| compound | symmetry | case | method | density of states within about 0.2 eV of the Fermi level [states/eV per atom] |
|---|---|---|---|---|
| Ba2AgAu4Sb3 | P-4m2 | +1.5% uniaxial strain along [110] | optB88-vdW | 0.286 |